Simulation summary

the gas-phase dissociative ionization e⁻ + Sb(CF3)Cl2 → Sb(CF3)Cl + Cl⁺ + 2 e⁻
functional: CCSD(T)//ωB97X-D3(BJ)
remark: not checked against measurements
thermodynamic threshold (T = 0 K): 16.23 eV

vanadium trialuminide (#139), Al vacancy, Al site (2b) in the TiAl3-type structure
functional: r²SCAN + dilute-defect thermodynamics
remark: not checked against measurements; its electronic state is unsure
effective energy of formation of the defect at low temperature, stoichiometric crystal: 1.93 eV

(Sc, Ta)-codoped t-HfO$_{2}$ (P42/nmc) with dopants on 12.5% and 12.5% of cation sites, respectively, 0 GPa, Hf$_{24}$Sc$_{4}$Ta$_{4}$O$_{64}$ quasirandom supercell, single configuration
functional: PBEsol
remark: the same calculation in r2SCAN+rVV10 missed its lab check; the tetragonal cell is distorted, and is tetragonal only on average
ΔE vs. Pca2_1: 60.7 meV per formula unit

underdense amorphous InGaZnO$_{4}$ of density 4.75 g/cm³, O atom (neighbours Ga at 1.87 Å (which has 4 O), In at 2.15 Å (5 O), In at 2.26 Å (5 O), In at 2.27 Å (5 O); 2.49 Å from the defect) at interstitial H (charge -1; as H on metal; nearest metals In at 1.9 Å, In at 2.1 Å, In at 2.8 Å, In at 2.8 Å and Zn at 2.9 Å)
functional: HSE06 on r²SCAN geometries
remark: such values missed their lab check; a learned potential made the glass; the structure isn't a minimum in HSE06; usually not the lowest form at this charge
C_Q(¹⁷O): 1.91 MHz
electric field gradient asymmetry parameter: 0.71